MACE-MPA-0 (machine-learned potential) gives orthorhombic KNaTaNbO6 (space group Pmmm, orthorhombic) (remark: doubtful: the cell and its end members may not have kept one structure) a formation energy referenced to the P4/m phases of Na2TaNbO6 and K2TaNbO6 of 7.357 meV/atom.